First-principles data

When a (100) slab of Mg₃SSe₂ (space group Immm, #71) (t_film = 7.6 Å) is calculated with HSE06, the ionization energy is 5.74 eV.
When a (100) slab of RaAgPoF (space group P4/nmm, #129) (t_film = 4.7 Å) is calculated with r²SCAN, the ionization energy is 3.75 eV.